When Mg<sub>5</sub>Pt<sub>6</sub>Sn [Cmmm] is calculated with r²SCAN, the absorption of a small sphere in water (400 to 700 nm) is 19 μm²/μm³ and the absorption of a small sphere in water (700 to 1350 nm) is 4.8 μm²/μm³.